{"formula": "SrRhAl4Si2", "sg": "No. 123", "case": "Ga(Al) defect, 1 in 16", "xc": "r²SCAN", "substitution energy E_sub [eV]": 0.32}
{"formula": "In3AlAsSb3", "sg": "No. 38", "case": "Zn(Al) defect, 1 in 4", "xc": "GGA-PBEsol", "remark": "doubtful: it includes the strain energy of another functional's geometry", "substitution energy E_sub [eV]": 0.95}
{"formula": "NiAs-type PtSn", "sg": "No. 194", "case": "Ir(Pt) defect, 1 in 16", "xc": "r2SCAN+rVV10", "remark": "doubtful: it includes the strain energy of another functional's geometry", "substitution energy E_sub [eV]": 0.53}
{"formula": "PbSnSSe", "sg": "No. 8", "case": "As(Se) defect (next to 2 Pb and 3 Sn), 1 in 6", "xc": "SevenNet-0 (machine-learned potential)", "remark": "doubtful: it includes the strain energy of another functional's geometry", "substitution energy E_sub [eV]": 1.02}
{"formula": "MgTi2Sn", "sg": "No. 123", "case": "Pb(Mg) defect, 1 in 8", "xc": "HSE", "substitution energy E_sub [eV]": 0.24}
{"formula": "Sr3Sn2O7", "sg": "No. 63", "case": "Ca(Sr) defect (8-fold site), 1 in 6", "xc": "GGA-PBEsol", "substitution energy E_sub [eV]": 0.04}
{"formula": "rock salt strontium oxide", "sg": "No. 225", "case": "Ag(Sr) defect, 1 in 16", "xc": "HSE", "remark": "doubtful: it includes the strain energy of another functional's geometry", "substitution energy E_sub [eV]": 6.52}
{"formula": "Ti3AuC", "sg": "No. 221", "case": "B(C) defect, 1 in 8", "xc": "r2SCAN+rVV10", "substitution energy E_sub [eV]": 1.57}
{"formula": "β-W-type Nb3In", "case": "Hf(Nb) defect, 1 in 24", "xc": "GGA-PBEsol", "substitution energy E_sub [eV]": -0.16}
{"formula": "W2MoAl8", "sg": "C2/m", "case": "In substituting for Al (next to 7 Al and 5 W), 1 in 24", "xc": "SevenNet-0 (machine-learned potential)", "remark": "doubtful: it relaxed to a cell whose proportions differ from the given one's by over 8%", "substitution energy E_sub [eV]": 1.10}
{"formula": "TiRh3", "sg": "No. 221", "case": "As(Ti) defect, 1 in 8", "xc": "PET-OMat-S (machine-learned potential)", "substitution energy E_sub [eV]": 1.84}
{"formula": "SnSTe", "sg": "No. 160", "case": "Ga(Sn) defect (3-fold site), 1 in 8", "xc": "GGA-PBEsol", "substitution energy E_sub [eV]": 0.01}
{"formula": "Pt3B", "sg": "No. 182", "case": "P(B) defect, 1 in 6", "xc": "r²SCAN", "remark": "doubtful", "substitution energy E_sub [eV]": -0.01}
{"formula": "galena (PbS)", "sg": "Fm-3m", "case": "Er substituting for Pb, 1 in 16", "xc": "PET-OMat-S (machine-learned potential)", "substitution energy E_sub [eV]": -3.26}
{"formula": "LaSc2BiO6", "sg": "No. 25", "case": "Pb(Bi) defect, 1 in 4", "xc": "PET-OMat-S (machine-learned potential)", "substitution energy E_sub [eV]": 0.76}
{"formula": "ZnC4H4O4", "sg": "C2", "case": "N substituting for C (3-fold site), 1 in 16", "xc": "DFT-LDA", "remark": "doubtful: it includes the strain energy of another functional's geometry", "substitution energy E_sub [eV]": 3.14}
{"formula": "spinel zinc gallate", "case": "vanadium atom occupying a Zn lattice site, 1 in 4", "xc": "HSE", "remark": "doubtful: it includes the strain energy of another functional's geometry", "substitution energy E_sub [eV]": -0.26}
{"formula": "chalcopyrite ZnGeAs2", "sg": "I-42d", "case": "Br substituting for As, 1 in 16", "xc": "r²SCAN", "substitution energy E_sub [eV]": 0.94}
{"formula": "tantalum pentoxide (Ta2O5)", "sg": "No. 65", "case": "Ru(Ta) defect, 1 in 8", "xc": "GGA-PBEsol", "substitution energy E_sub [eV]": 7.85}
{"formula": "Ga7P4As3", "sg": "Imm2", "case": "Al substituting for Ga (next to 3 As and 1 P), 1 in 14", "xc": "r²SCAN", "substitution energy E_sub [eV]": -0.35}
{"formula": "L12 titanium trialuminide", "case": "Ga(Al) defect, 1 in 48", "xc": "DFT-LDA", "remark": "doubtful: it includes the strain energy of another functional's geometry", "substitution energy E_sub [eV]": -0.04}
{"formula": "AgInTe2", "sg": "I-42d", "case": "P substituting for Te, 1 in 16", "xc": "PET-OMAD-S+D3(BJ) (machine-learned potential)", "substitution energy E_sub [eV]": 0.62}
{"formula": "Cu3Sn", "sg": "No. 194", "case": "Ir(Cu) defect, 1 in 18", "xc": "HSE", "remark": "doubtful", "substitution energy E_sub [eV]": -0.04}
{"formula": "BaCu4As2", "sg": "R-3m", "case": "S substituting for As, 1 in 8", "xc": "r²SCAN", "substitution energy E_sub [eV]": -0.29}
{"formula": "Hf6PtSn", "sg": "No. 200", "case": "Ir(Pt) defect, 1 in 4", "xc": "PET-MAD-S 1.6 (machine-learned potential)", "substitution energy E_sub [eV]": 0.21}
{"formula": "Ba2LaNbO6", "sg": "No. 12", "case": "Sc(Ba) defect, 1 in 6", "xc": "GGA-PBEsol", "remark": "doubtful", "substitution energy E_sub [eV]": 1.24}
{"formula": "PbN2S2", "sg": "No. 19", "case": "Cl(S) defect (1-fold site), 1 in 16", "xc": "rVV10", "substitution energy E_sub [eV]": 0.94}
{"formula": "La4Rh", "sg": "No. 141", "case": "Ca(La) defect, 1 in 24", "xc": "r²SCAN", "substitution energy E_sub [eV]": 0.21}
{"formula": "RuCuO4", "sg": "No. 30", "case": "Ti(Ru) defect, 1 in 4", "xc": "r2SCAN+rVV10", "remark": "doubtful: it includes the strain energy of another functional's geometry", "substitution energy E_sub [eV]": -5.87}
{"formula": "Zr2PdNi3In2", "sg": "No. 115", "case": "Y(Zr) defect, 1 in 8", "xc": "HSE", "substitution energy E_sub [eV]": -0.07}
{"formula": "Sn3Pt2S10", "sg": "No. 12", "case": "As(S) defect (site 1 of 5), 1 in 30", "xc": "r2SCAN+D3(BJ)", "substitution energy E_sub [eV]": 2.25}
{"formula": "In3GaP2As2", "sg": "No. 160", "case": "Sn(P) defect (site 1 of 4), 1 in 12", "xc": "r2SCAN+D3(BJ)-ATM", "substitution energy E_sub [eV]": 1.92}